Computed values

LiZn2ScSe4 in No. 121, on the lattice of LiZn2GaSe4; PBEsol; calculated Eg: 2.17 eV
ordered Sc0.25Ga0.5Al0.25N in No. 65; r²SCAN; enthalpy of formation: -0.99 eV per atom
LaPtIn3 in No. 107, -1% biaxial strain in the (001) plane; r²SCAN; unit-cell edge length a: 4.480 Å; lattice constant c: 12.30 Å; ρ_calc: 9.122 g cm⁻³; mean NN distance: 2.825 Å; distance from indium to the closest atom in its first coordination shell: 2.616 Å; distance from In to its farthest first-shell neighbor: 3.168 Å
Pb3S2BrCl in No. 8; HSE06; V/N: 33.4 Å^3/atom
BaTa2O6 in P-31m; LDA; Debye temperature (elastic): 320.1 K
ScHfTaO6 in No. 102; r²SCAN; calculated Eg: 3.98 eV
YGaSi2 in P4/mmm; r²SCAN; near-Fermi-level density of states (DOS, window half-width ≈ 0.2 eV): 0.360 states/eV per atom; intraband plasma frequency ωp (isotropic average): 7.612 eV; intraband plasma energy for polarisation parallel to the basal plane: 7.614 eV; free-carrier plasma energy in the c direction: 7.610 eV; orientationally averaged ρλ figure of merit: 9.401 10⁻¹⁶ Ω m²; ab-plane ρ × λ: 9.434 10⁻¹⁶ Ω m²
NiZnTe in No. 216; r²SCAN; near-Fermi-level density of states (DOS, window half-width ≈ 0.2 eV): 0.260 states/eV per atom; Fermi-surface average of vF: 5.036 10⁵ m/s
PtRhCuAl3 in No. 25; WC; calculated Eg: 0.00 eV
V2CSi in No. 31; r²SCAN; near-Fermi-level density of states (DOS, window half-width ≈ 0.2 eV): 0.476 states/eV per atom
Cu5In in No. 12; PBEsol; near-Fermi-level density of states (DOS, window half-width ≈ 0.2 eV): 0.320 states/eV per atom
Cu2Co in No. 164; r²SCAN; total magnetic moment per atom: 0.62 Bohr magnetons per atom
VNi3 in No. 139, on the lattice of TaNi3; PBEsol+DMFT; max. long-lived d moment (PM state): 0.388 μ_B; largest instantaneous d-shell magnetic moment: 1.991 μ_B; mass enhancement factor: 1.527
Mg3Y6Cu2Ni in Cmmm, +1% biaxial strain in the (010) plane; optB88-vdW; near-Fermi-level density of states (DOS, window half-width ≈ 0.4 eV): 0.862 states/eV per atom
ordered ZrZnAgIn0.5Al0.5 in No. 115; LDA (remark: doubtful: it includes the strain energy of another functional's geometry); enthalpy of formation: -0.16 eV per atom
IrRuGe in P-62m; PBEsol+DMFT; max. long-lived d moment (PM state): 0.278 μ_B; largest instantaneous d-shell magnetic moment: 1.542 μ_B; mass enhancement factor: 1.228
BaPt2Cd2 in I4/mmm, at 3 GPa; MACE-MPA-0 (machine-learned potential) (remark: without LO-TO splitting); highest Γ-point phonon frequency: 140 1/cm
Sc3Ir2Zn in No. 123; LAK (remark: doubtful); near-Fermi-level density of states (DOS, window half-width ≈ 0.2 eV): 0.248 states/eV per atom
Pt2CuLi in Pmmm; LDA; near-Fermi-level density of states (DOS, window half-width ≈ 0.2 eV): 0.738 states/eV per atom; Fermi-surface average of vF: 4.061 10⁵ m/s
Y2C3N6 in No. 12; PBEsol; bulk elastic modulus: 109 GPa
WOBr3 in No. 12, -2% uniaxial strain along [100]; OFR2; near-Fermi-level density of states (DOS, window half-width ≈ 0.2 eV): 0.920 states/eV per atom
ordered CuAlSe0.5S0.5Te in No. 5; HSE06; V/N: 23.8 Å^3/atom
HfPtGe2 in No. 129; HSE06; enthalpy of formation: -0.63 eV per atom
Sr2Ta2O7 in No. 63, +1.12% shear strain between [100] and [001]; GW (G₀W₀@PBEsol); calculated Eg: 4.66 eV [expt.: unstrained Sr2Ta2O7 (Cmcm): band gap = 4.6 eV (powder)]